DFT results

Q: What does DFT-r2SCAN give for YScV2Si4S4 (space group I4mm) (remark: doubtful: it includes the strain energy of another functional's geometry)?
A: The energy relative to the composition-weighted average of ScVSi2S2 and YVSi2S2 in their P4mm forms is 18.68 meV/atom.